Simulation summary

| crystal | symmetry | case | functional | remark | result | experiment |
|---|---|---|---|---|---|---|
| Ti2RhNiSb2 | R3m, No. 160 | V_Ti⁰ center (10-fold site), vs. pure elements, 24 atoms/cell | TM | doubtful: it includes the strain energy of another functional's geometry | defect formation energy 0.26 eV | - |
| Hf2NbGa | - | (110) thin film, ~7 Å thick, outermost Ga replaced by Al | GGA-PBEsol | - | mean distance to the nearest neighbour 2.847 Å; height between the outermost atoms 5.248 Å; distance from a replaced site to the nearest atom of the rest of the film 2.907 Å | - |
| NaMg2AlS4 | I-42m | - | GGA-PBEsol | - | energy of formation -1.31 eV/atom | - |
| RuPt | C2/m, No. 12 | Ni_Pt center, 1 in every 18 substituted | BEEF-vdW | doubtful: it includes the strain energy of another functional's geometry | substitution energy 0.05 eV | - |
| chalcopyrite copper gallium sulfide | - | Au_Ga center, 12.5% Au doping | r²SCAN | doubtful: the moment doesn't fit the electron count, so bands are partly filled on this k-mesh | computed widest gap near the Fermi level 1.055 eV; computed gap between filled and empty levels 0.000 eV | undoped CuGaS2 (I-42d): band gap = 2.4 eV |
| tetragonal STO | - | Ag_Ti center, 1 in every 8 substituted | optB86b-vdW | doubtful | net spin moment of the cell 0.095 μB; largest spin moment on one atom 0.031 μB | - |
| PdAg3 | P6_3/mmc, No. 194 | Ag_Pd⁰ center, supercell of 24 atoms | r²SCAN | - | density of states within about 0.4 eV of the Fermi level 0.238 states/eV per atom | - |
| Ta4IrCo | P4/mcc | neutral Ta vacancy, 24-atom cell, from the pure elements | N12 | doubtful: it includes the strain energy of another functional's geometry | defect formation energy 3.88 eV | - |
| 2H-gallium arsenide | - | Ni_Ga center, 1 in every 18 substituted | DFT-LDA | doubtful: the moment doesn't fit the electron count, so bands are partly filled on this k-mesh | net spin moment of the cell 0.871 μB; largest spin moment on one atom 0.379 μB | - |
| Cd2Hg3SeTe4 | C2, No. 5 | - | SCAN | doubtful: it includes the strain energy of another functional's geometry | energy of formation -0.31 eV/atom | - |
| KBiSTe | R3m, No. 160 | Bi_S⁰ center, supercell of 28 atoms | r2SCAN+D4 | - | net spin moment of the cell 1 μB; largest spin moment on one atom 0.332 μB | - |
| Sc2Pt10SbAs | I4/mmm, No. 139 | - | GGA-PBEsol | - | volume 16.5 Å³/atom | - |